{"compound": "C4Si3Zr", "space_group": "P-4m2, No. 115", "method": "DFT (PBEsol)", "V/N [Å3/atom]": 11.7}
{"compound": "BrHORb2", "space_group": "P2_1/m, No. 11", "method": "optPBE-vdW", "V/N [Å3/atom]": 26.9}